With GGA-PBE, we obtain for Si6Sn5Ge (Cm) an energy of mixing from SiGe and SiSn in the Cm structure of -8.646 meV/atom.